Simulation summary

LiBiS2 in R-3m by HSE06+D3 -> theoretical band gap Eg 1.9 eV